formula	method	energy relative to the C2221 structure [meV/atom]
beta-quartz SiO2	LDA	2.39